First-principles data

At the vdW-DF3-opt1 level, a CdHg<sub>2</sub>SeTe<sub>2</sub>(100) slab in Imm2, no. 44 (11.3 Å film) shows an electron affinity of 4.77 eV. According to HSE06, a SrCa<sub>5</sub>O<sub>6</sub>(010) slab in C2/m, no. 12 (5.1 Å film) has an electron affinity of 1.62 eV.